Computed values

With DFT (r2SCAN), we obtain for an O atom (bonded to 1 In, 1 Ga and 1 Zn; 2.55 Å from the defect) at interstitial H (charge -1; as H on metal; nearest metals Ga at 1.5 Å, Zn at 2.3 Å, Ga at 2.5 Å, Ga at 2.9 Å and Zn at 3.0 Å) in amorphous InGaZnO4 (remark: such values missed their lab check; a learned potential made the glass; the structure isn't a minimum in HSE06; usually not the lowest form at this charge) a C_Q(¹⁷O) of 5.07 MHz and an asymmetry ηQ of the quadrupole coupling tensor of 0.80.